First-principles data

SnThLi2Se4 (P2/m, No. 10) was studied in r2SCAN (remark: doubtful), where its average electronic part of the relative permittivity equals 7.743 and its mean long-wavelength refractive index equals 2.783.